Simulation summary

* CaTaIr(101) surface [No. 129], 15.0 Å film: optPBE-vdW DOS within ~0.2 eV of EF 0.839 states/eV per atom
* Sc2HfPd3Ge3 [Amm2], neutral Ge vacancy (next to 2 Hf, 3 Pd and 4 Sc), 36-atom cell, from the pure elements: vdW-DF3-opt2 (remark: doubtful: it includes the strain energy of another functional's geometry) defect formation enthalpy ΔHf 3.02 eV